Relaxed structures from a DFT study of Y on Al's site at the threading screw (c-type) dislocation in AlN (P63mc)

They can include metastable forms and reference structures, such as a clean host or a free molecule. Learned potentials proposed many of the starting structures, and made any amorphous part.

The defect in the dipole's cell (Al335N336Y, charge +1, net moment 1 μB), relaxed in r2SCAN:
672
Lattice="17.0646 -18.8737 2.4891 20.2065 18.8737 -2.4891 0 0 9.9566" pbc="T T T"
N 26.652 11.679 -1.405
N 17.387 11.672 -1.33
N 15.86 14.334 -1.313
N 20.477 11.68 -1.204
N 23.564 11.69 -1.228
N 18.949 14.377 -1.109
N 22.03 14.395 -1.051
Al 14.23 9.894 -1.022
Al 26.673 9.881 -0.854
Al 15.796 7.226 -0.822
Al 17.356 9.878 -0.764
Al 15.808 12.534 -0.824
N 20.487 17.093 -0.81
Al 25.105 7.199 -0.719
Al 23.564 9.887 -0.677
Al 25.13 12.575 -0.667
Al 17.337 4.506 -0.552
Al 18.897 7.187 -0.641
Al 22.004 7.186 -0.607
Al 20.461 9.877 -0.648
Al 18.922 12.562 -0.624
Al 22.024 12.576 -0.571
Al 20.441 4.496 -0.456
Al 23.554 4.492 -0.499
Al 17.389 15.226 -0.527
Al 20.485 15.263 -0.395
Al 18.885 1.811 -0.225
Al 21.989 1.808 -0.206
N 4.918 4.512 -0.114
Al 1.824 0.886 0.075
Al 4.912 0.886 0.084
Al 36.011 0.884 0.097
N 7.982 4.627 0.091
Al 14.101 -0.921 0.201
Al 7.948 0.931 0.247
N 9.335 2.087 0.174
Al 26.492 -0.902 0.266
N 31.398 1.928 0.254
N 32.89 4.573 0.252
Al 32.918 0.903 0.351
N 9.598 7.223 0.398
Al 15.757 -3.581 0.497
Al 25.058 -3.594 0.513
Al 6.461 3.602 0.475
N 11.156 9.913 0.541
N 11.066 -4.508 0.608
N 11.158 4.52 0.585
N 29.799 -4.495 0.681
Al 11.062 1.507 0.676
Al 12.66 -3.53 0.83
Al 29.631 -1.383 0.782
N 29.752 4.53 0.758
Al 7.98 6.36 0.803
N 12.707 7.22 0.759
Al 26.593 -6.339 0.883
Al 28.076 -3.786 0.904
Al 9.449 3.784 0.879
N 28.195 7.191 0.921
N 14.258 9.913 0.88
N 12.868 1.972 1.038
Al 31.405 3.68 1.012
N 26.638 9.874 1.047
N 7.987 -4.489 1.062
N 14.275 4.564 1.098
N 15.813 7.218 1.079
N 17.368 9.892 1.135
N 15.83 12.578 1.071
Al 11.133 -6.289 1.19
N 31.462 -1.895 1.176
N 9.571 -1.733 1.227
N 26.607 4.517 1.187
Al 11.116 6.317 1.164
N 25.078 7.193 1.178
N 23.545 9.894 1.223
N 25.101 12.593 1.236
Al 9.575 -8.991 1.341
Al 29.742 -6.292 1.278
N 4.917 -4.48 1.35
N 28.245 1.822 1.28
N 17.337 4.477 1.348
Al 29.784 6.298 1.35
N 18.899 7.18 1.259
N 21.993 7.18 1.294
Al 12.67 9.011 1.317
N 20.457 9.887 1.253
N 18.926 12.589 1.276
N 22.011 12.597 1.33
N 20.434 4.472 1.445
N 23.535 4.473 1.404
N 17.399 15.275 1.373
Al 9.572 -3.615 1.516
N 6.444 -1.775 1.528
Al 28.225 8.982 1.497
Al 14.224 11.697 1.475
N 20.476 15.297 1.505
Al 8.024 -6.301 1.563
Al 31.341 -3.667 1.637
N 34.47 -1.812 1.579
N 15.757 1.752 1.583
N 25.099 1.778 1.613
Al 28.19 3.643 1.62
Al 12.698 3.691 1.559
Al 14.231 6.352 1.576
Al 15.786 9.01 1.623
N 3.373 -1.773 1.664
N 18.866 1.771 1.676
N 21.978 1.773 1.692
Al 26.655 6.317 1.682
Al 25.106 8.986 1.739
Al 26.661 11.649 1.68
Al 17.36 11.671 1.749
Al 15.818 14.336 1.742
Al 17.329 6.298 1.817
Al 18.899 8.981 1.805
Al 22.006 8.982 1.846
Al 6.483 -3.609 1.92
Al 15.762 3.61 1.917
Al 20.441 6.289 1.923
Al 23.55 6.29 1.882
Al 20.466 11.672 1.875
Al 23.567 11.679 1.851
N 17.28 -0.929 1.993
N 20.388 -0.921 1.981
N 23.458 -0.926 2.005
N 1.818 0.923 1.978
N 4.911 0.932 1.99
N 36.011 0.916 1.987
Al 25.099 3.608 1.999
Al 18.929 14.355 1.976
Al 22.027 14.371 2.028
Al 3.38 -3.604 2.075
N 14.077 -0.976 2.121
N 26.415 -0.891 2.11
N 7.951 0.945 2.112
Al 18.873 3.602 2.082
Al 21.986 3.6 2.105
Al 32.873 -1.087 2.236
Al 7.897 -0.883 2.222
Al 10.678 -0.71 2.207
Al 14.124 0.95 2.19
Al 26.683 0.94 2.244
Y 30.304 1.354 2.232
N 18.875 -14.375 2.325
N 18.855 -3.612 2.26
N 21.966 -3.612 2.276
Al 4.914 -0.909 2.333
Al 36.002 -0.923 2.34
N 32.93 0.794 2.264
Al 17.301 0.911 2.339
Al 20.488 17.065 2.262
N 15.763 -14.369 2.414
N 20.42 -6.297 2.437
N 15.741 -3.619 2.392
N 25.08 -3.611 2.421
Al 1.83 -0.911 2.364
N 29.296 -0.733 2.426
Al 20.417 0.911 2.373
Al 23.536 0.913 2.359
N 10.976 1.008 2.439
N 6.477 3.628 2.382
N 17.318 -11.688 2.514
N 20.426 -11.678 2.481
N 18.87 -8.991 2.519
N 21.976 -8.976 2.549
N 17.311 -6.301 2.494
N 23.536 -6.3 2.53
N 23.522 -11.639 2.6
N 15.767 -9.001 2.639
N 14.212 -11.664 2.708
N 25.097 -8.985 2.73
N 14.204 -6.342 2.698
N 12.632 -3.683 2.736
Al 15.724 -1.768 2.73
Al 18.841 -1.781 2.667
Al 21.927 -1.781 2.682
Al 3.368 1.784 2.669
Al 34.5 1.781 2.713
N 9.553 3.709 2.738
N 8.026 6.34 2.703
Al 20.431 -15.293 2.848
N 26.639 -6.315 2.785
N 28.163 -3.696 2.762
Al 27.867 -1.862 2.809
Al 24.956 -1.769 2.792
Al 6.443 1.791 2.771
Al 17.334 -15.293 2.867
N 12.644 -8.995 2.903
Al 20.409 -4.48 2.912
N 31.256 3.536 2.909
Al 14.243 -15.267 3.042
Al 18.881 -12.595 3.03
N 11.086 -11.675 3.036
Al 17.314 -4.481 2.969
Al 23.508 -4.483 2.992
Al 9.492 1.863 3.042
Al 4.912 4.491 2.962
Al 15.783 -12.589 3.139
Al 21.973 -12.582 3.075
Al 17.333 -9.898 3.147
Al 20.424 -9.886 3.105
Al 18.873 -7.186 3.071
Al 21.966 -7.176 3.095
N 11.085 -6.308 3.092
N 11.158 6.295 3.065
Al 23.511 -9.864 3.219
N 9.537 -8.994 3.241
Al 15.786 -7.205 3.2
N 29.782 -6.251 3.18
Al 14.235 -4.541 3.182
Al 7.979 4.535 3.223
N 12.708 8.997 3.217
Al 14.236 -9.884 3.341
Al 25.06 -7.191 3.274
Al 26.583 -4.515 3.273
Al 12.72 -1.962 3.324
Al 32.837 4.44 3.298
N 29.736 6.246 3.254
Al 12.695 -12.548 3.431
N 9.429 -3.724 3.385
N 28.196 8.967 3.397
N 14.261 11.712 3.373
Al 26.632 -9.862 3.47
Al 12.679 -7.205 3.49
N 7.963 -6.332 3.465
N 31.376 -3.583 3.539
N 12.665 3.533 3.456
N 28.111 3.623 3.531
N 14.245 6.286 3.47
Al 9.566 7.21 3.468
N 15.805 8.995 3.521
Al 28.183 -7.168 3.581
N 26.618 6.307 3.579
N 25.087 8.985 3.638
Al 11.124 9.914 3.62
N 17.373 11.691 3.645
N 26.643 11.659 3.581
N 15.834 14.416 3.636
Al 11.125 -9.893 3.651
Al 11.101 -4.519 3.674
Al 11.072 4.511 3.684
N 17.343 6.277 3.716
N 18.907 8.979 3.703
N 22.002 8.981 3.746
Al 29.712 -4.461 3.76
N 6.439 -3.575 3.83
N 10.964 -1.363 3.806
N 15.778 3.569 3.808
Al 29.796 4.422 3.812
N 20.442 6.274 3.822
N 23.535 6.274 3.783
Al 12.66 7.208 3.848
N 20.467 11.69 3.776
N 23.559 11.694 3.751
Al 9.57 -7.212 3.853
N 25.071 3.573 3.905
N 18.926 14.401 3.879
N 22.026 14.402 3.929
N 3.356 -3.573 3.975
N 18.876 3.576 3.98
N 21.976 3.574 4.004
Al 28.224 7.178 3.991
Al 14.223 9.905 3.957
N 32.93 -1.009 4.138
N 7.912 -0.862 4.07
N 14.113 0.868 4.104
N 26.566 0.858 4.146
Al 26.668 9.866 4.129
Al 15.798 12.578 4.137
Al 7.976 -4.596 4.18
Al 9.292 -2.054 4.206
N 4.895 -0.873 4.232
N 36.005 -0.88 4.236
Al 29.41 -0.601 4.232
N 17.295 0.878 4.232
Al 14.191 4.496 4.151
Al 15.771 7.201 4.155
Al 17.343 9.884 4.211
N 20.49 17.111 4.165
N 1.82 -0.876 4.263
N 20.411 0.881 4.272
N 23.505 0.873 4.26
Al 12.443 1.768 4.256
Al 26.626 4.556 4.269
Al 18.883 7.187 4.335
Al 25.093 7.206 4.258
Al 20.452 9.882 4.33
Al 23.558 9.89 4.301
Al 25.129 12.577 4.313
Al 4.917 -4.505 4.43
Al 32.766 0.88 4.4
N 29.642 1.166 4.42
Al 27.961 1.981 4.449
Al 17.305 4.498 4.423
Al 21.993 7.19 4.372
Al 18.911 12.576 4.357
Al 22.019 12.581 4.409
Al 20.425 4.497 4.522
Al 23.535 4.499 4.484
Al 17.369 15.27 4.469
Al 31.464 -1.967 4.551
N 15.79 -1.827 4.626
N 18.87 -1.813 4.565
N 21.969 -1.812 4.583
N 3.376 1.81 4.57
Al 15.694 1.806 4.601
N 34.386 1.786 4.62
Al 20.481 15.275 4.581
N 20.431 -15.261 4.75
Al 34.496 -1.856 4.665
Al 3.369 -1.808 4.749
Al 6.445 -1.806 4.666
N 25.065 -1.811 4.696
N 6.519 1.815 4.672
Al 18.847 1.809 4.744
Al 25.056 1.801 4.7
N 17.317 -15.267 4.77
N 20.426 -4.502 4.813
N 28.14 -1.806 4.779
Al 21.963 1.807 4.766
N 14.204 -15.265 4.925
N 18.877 -12.58 4.93
N 17.319 -4.512 4.868
N 23.547 -4.502 4.894
N 9.699 1.868 4.898
N 4.937 4.502 4.865
N 15.761 -12.585 5.039
N 21.988 -12.565 4.977
N 17.325 -9.903 5.047
N 20.433 -9.883 5.007
N 18.876 -7.199 4.972
N 21.988 -7.185 4.996
N 23.543 -9.864 5.119
N 15.78 -7.239 5.099
N 14.258 -4.624 5.078
Al 17.329 -0.881 5.066
Al 20.413 -0.881 5.063
Al 23.501 -0.873 5.11
Al 1.818 0.883 5.058
Al 4.94 0.884 5.074
Al 35.951 0.873 5.079
N 8.057 4.526 5.113
Al 17.344 -17.096 5.172
N 14.204 -9.902 5.241
N 25.109 -7.184 5.172
N 26.683 -4.481 5.167
N 12.905 -2.082 5.158
Al 14.294 -0.926 5.229
Al 26.607 -0.873 5.189
Al 8.133 0.927 5.176
N 32.874 4.538 5.194
N 12.645 -12.599 5.321
Al 18.873 -3.58 5.339
Al 18.88 -14.394 5.403
N 26.671 -9.867 5.369
N 12.646 -7.223 5.393
Al 21.972 -3.581 5.352
N 9.61 7.21 5.366
Al 15.774 -14.397 5.5
N 28.239 -7.166 5.479
Al 20.424 -6.278 5.517
Al 15.781 -3.598 5.459
Al 25.069 -3.575 5.505
Al 6.481 3.586 5.469
N 11.157 9.905 5.519
Al 17.333 -11.701 5.594
Al 20.427 -11.686 5.559
N 11.09 -9.918 5.552
Al 18.879 -8.988 5.597
Al 21.973 -8.973 5.631
Al 17.331 -6.291 5.569
Al 23.526 -6.276 5.614
N 11.086 -4.516 5.573
N 11.176 4.514 5.577
Al 23.514 -11.661 5.688
Al 15.79 -9.014 5.72
N 29.808 -4.414 5.665
Al 11.181 -1.498 5.657
N 29.766 4.366 5.739
N 12.703 7.207 5.744
Al 14.228 -11.702 5.785
Al 25.08 -8.973 5.809
N 9.54 -7.217 5.754
Al 14.263 -6.357 5.793
Al 28.171 -3.474 5.85
Al 9.58 3.537 5.8
Al 8.019 6.304 5.773
Al 26.634 -6.27 5.855
Al 12.794 -3.779 5.865
N 31.782 1.672 5.918
N 28.201 7.17 5.89
N 14.26 9.9 5.855
Al 12.676 -9.011 5.982
N 9.375 -1.967 6.018
N 14.26 4.494 6.033
N 26.654 9.885 6.028
N 15.855 12.547 6.034
Al 11.124 -11.712 6.12
N 7.972 -4.559 6.084
Al 31.497 3.667 6.071
N 15.805 7.197 6.051
N 17.371 9.877 6.109
Al 11.13 -6.313 6.157
Al 29.738 1.627 6.163
N 12.672 1.74 6.199
N 26.577 4.568 6.174
Al 11.113 6.296 6.154
N 18.9 7.177 6.235
N 25.072 7.213 6.157
N 20.458 9.888 6.231
N 23.547 9.903 6.201
N 25.115 12.601 6.211
Al 9.577 -9.008 6.319
Al 29.734 -6.238 6.25
N 4.913 -4.474 6.329
N 27.907 1.986 6.287
N 17.335 4.481 6.326
Al 29.791 6.251 6.29
N 21.993 7.182 6.272
Al 12.672 9 6.294
N 18.928 12.593 6.256
N 22.017 12.601 6.308
N 20.434 4.473 6.423
N 23.528 4.472 6.383
Al 14.238 11.682 6.442
N 17.398 15.3 6.367
Al 9.549 -3.684 6.543
N 31.424 -1.682 6.454
N 15.804 1.78 6.505
Al 12.674 3.622 6.486
Al 14.225 6.307 6.529
Al 28.237 8.976 6.47
N 20.489 15.302 6.478
Al 8.018 -6.348 6.566
N 3.382 -1.767 6.65
N 34.497 -1.756 6.56
N 6.489 -1.747 6.562
N 25.061 1.74 6.608
N 18.879 1.773 6.646
Al 15.785 8.994 6.594
Al 31.324 -3.615 6.672
N 21.976 1.766 6.67
Al 28.109 3.72 6.723
Al 26.642 6.349 6.673
Al 25.11 9.003 6.719
Al 17.373 11.649 6.726
Al 26.687 11.677 6.656
Al 15.87 14.272 6.749
Al 17.33 6.298 6.794
Al 18.903 8.976 6.782
Al 22.01 8.985 6.823
Al 23.577 11.687 6.829
Al 6.488 -3.605 6.899
Al 15.768 3.614 6.894
Al 20.443 6.289 6.9
Al 23.55 6.293 6.86
Al 20.472 11.675 6.853
N 17.328 -0.929 6.971
N 20.427 -0.924 6.963
N 23.542 -0.931 7.004
N 1.805 0.926 6.958
N 4.943 0.934 6.968
N 35.905 0.944 6.995
Al 25.089 3.596 6.969
Al 18.941 14.363 6.952
Al 22.041 14.373 7.005
N 17.305 -17.075 7.077
Al 3.382 -3.6 7.058
N 26.758 -0.984 7.123
N 14.288 -0.938 7.094
N 8.155 0.98 7.096
Al 18.876 3.603 7.055
Al 21.984 3.597 7.083
N 18.873 -3.614 7.24
Al 8.124 -0.943 7.17
Al 33.032 -0.819 7.161
Al 11.573 0.716 7.187
Al 14.353 0.889 7.202
N 32.567 1.088 7.169
N 18.875 -14.381 7.303
N 21.985 -3.617 7.251
Al 1.841 -0.907 7.348
Al 4.948 -0.906 7.316
Al 36.029 -0.901 7.339
Al 17.337 0.913 7.314
Al 26.65 0.924 7.273
Al 20.513 17.059 7.25
N 15.748 -14.389 7.401
N 20.428 -6.301 7.416
N 15.764 -3.623 7.364
N 25.104 -3.624 7.398
N 11.264 -1 7.421
Al 20.425 0.91 7.353
Al 23.524 0.909 7.36
N 6.494 3.623 7.365
N 17.317 -11.695 7.494
N 20.433 -11.685 7.46
N 18.874 -8.996 7.498
N 21.985 -8.986 7.53
N 17.319 -6.307 7.47
N 23.544 -6.3 7.513
Al 30.485 -0.475 7.524
N 23.545 -11.669 7.584
N 15.768 -9.004 7.619
Al 18.874 -1.784 7.649
Al 3.378 1.785 7.64
N 14.212 -11.673 7.682
N 25.104 -8.989 7.706
N 14.218 -6.334 7.692
N 26.662 -6.316 7.744
N 12.69 -3.702 7.724
Al 21.972 -1.787 7.659
Al 25.101 -1.78 7.739
Al 6.51 1.773 7.704
N 9.609 3.689 7.706
N 8.038 6.346 7.665
Al 17.329 -15.299 7.842
Al 20.438 -15.294 7.826
N 28.237 -3.63 7.77
Al 15.798 -1.787 7.752
Al 34.376 1.823 7.783
N 12.642 -9 7.881
Al 17.329 -4.488 7.944
Al 20.423 -4.483 7.891
N 29.766 1.138 7.931
N 31.325 3.758 7.936
Al 4.92 4.481 7.943
Al 14.223 -15.32 7.991
Al 18.883 -12.6 8.009
N 11.086 -11.7 8.019
Al 18.879 -7.19 8.05
Al 23.525 -4.48 7.978
Al 12.749 -1.855 8.022
Al 15.78 -12.6 8.115
Al 21.982 -12.592 8.056
Al 17.335 -9.902 8.127
Al 20.429 -9.891 8.084
Al 21.974 -7.181 8.074
N 11.089 -6.288 8.057
N 11.161 6.313 8.055
Al 23.524 -9.881 8.195
N 9.543 -8.988 8.219
Al 15.795 -7.207 8.186
Al 25.075 -7.19 8.242
N 29.785 -6.271 8.153
Al 14.265 -4.529 8.209
Al 26.622 -4.512 8.205
Al 8.005 4.546 8.151
N 29.736 6.3 8.186
N 12.712 9 8.194
Al 14.236 -9.887 8.317
Al 9.522 1.967 8.296
Al 32.927 4.573 8.333
N 14.271 11.686 8.345
Al 12.704 -12.564 8.385
Al 26.634 -9.875 8.446
N 9.583 -3.525 8.44
Al 28.181 -1.906 8.361
Al 31.305 2 8.417
N 12.818 3.731 8.357
N 14.286 6.338 8.43
N 28.197 8.979 8.37
Al 12.681 -7.202 8.462
N 8.005 -6.279 8.46
N 31.464 -3.72 8.51
Al 9.566 7.209 8.451
N 15.82 9.003 8.496
Al 11.125 -9.901 8.629
Al 28.187 -7.177 8.56
N 28.188 3.607 8.598
Al 11.144 4.524 8.642
N 26.637 6.294 8.569
N 25.096 8.985 8.617
Al 11.121 9.898 8.598
Al 11.174 -4.505 8.671
Al 29.773 -4.498 8.749
N 17.357 6.283 8.697
N 18.918 8.974 8.683
N 22.009 8.977 8.723
Al 9.588 -7.2 8.843
N 6.473 -3.563 8.79
N 11.28 1.375 8.781
N 15.81 3.581 8.804
Al 29.781 4.556 8.838
N 20.452 6.272 8.8
N 23.546 6.27 8.76
Al 12.677 7.217 8.814
N 29.938 -1.37 8.911
N 25.093 3.564 8.866
N 3.377 -3.573 8.955
N 14.333 0.87 9.049
N 18.897 3.575 8.956
N 21.992 3.572 8.982
Al 28.225 7.199 8.977
Al 8.06 -4.489 9.136
N 8.138 -0.862 9.084
N 33.009 -0.793 9.06
Al 14.273 4.601 9.15
Al 9.814 -1.759 9.238
N 1.846 -0.878 9.245
N 4.956 -0.873 9.208
N 36.04 -0.871 9.229
N 26.678 0.841 9.17
N 17.352 0.879 9.213
Al 12.954 2.063 9.182
Al 31.619 -2.034 9.304
N 20.437 0.88 9.253
N 23.544 0.878 9.256
Al 28.3 1.801 9.329
Al 26.651 4.52 9.261
Al 4.949 -4.496 9.404
N 18.843 -1.811 9.548
N 3.365 1.814 9.538
Al 6.558 -1.801 9.58
N 21.946 -1.818 9.553
N 25.024 -1.838 9.623
Al 34.497 -1.809 9.646
N 6.449 1.831 9.6
Al 15.803 1.812 9.644
N 17.314 -15.26 9.741
N 20.435 -15.261 9.725
Al 3.41 -1.808 9.72
N 15.71 -1.81 9.653
Al 25.126 1.808 9.676
N 34.416 1.82 9.684
N 17.295 -4.502 9.846
N 20.413 -4.501 9.791
N 14.183 -15.242 9.908
N 18.876 -12.579 9.908
N 23.526 -4.509 9.877
N 12.528 -1.859 9.881
N 15.761 -12.574 10.015
N 21.989 -12.574 9.956
N 17.319 -9.891 10.026
N 20.428 -9.885 9.985
N 18.865 -7.194 9.95
N 21.977 -7.19 9.973
Al 20.398 -0.884 10.039
Al 17.316 -17.085 10.139
N 23.535 -9.876 10.092
N 15.759 -7.201 10.082
N 25.083 -7.221 10.142
N 26.599 -4.609 10.099
N 14.18 -4.52 10.099
Al 17.291 -0.879 10.055
Al 23.481 -0.888 10.063
N 14.208 -9.874 10.215
N 27.932 -2.05 10.215
N 12.667 -12.533 10.283
N 26.666 -9.874 10.348
Al 18.859 -3.578 10.317
Al 21.959 -3.581 10.331
Al 18.882 -14.395 10.38
N 12.634 -7.203 10.36
Al 15.781 -14.388 10.47
Al 20.428 -11.689 10.537
N 11.092 -9.89 10.526
N 28.226 -7.187 10.466
Al 20.417 -6.278 10.494
Al 17.334 -11.693 10.571
Al 18.876 -8.985 10.576
Al 21.969 -8.977 10.606
Al 17.322 -6.279 10.551
Al 23.516 -6.286 10.586
Al 23.517 -11.668 10.657
Al 15.786 -8.985 10.698
N 9.544 -7.2 10.739
Al 14.247 -11.662 10.766
Al 25.066 -8.994 10.786
Al 14.224 -6.297 10.763
Al 12.678 -8.986 10.958
Al 11.127 -11.674 11.091
N 17.33 -17.057 12.033
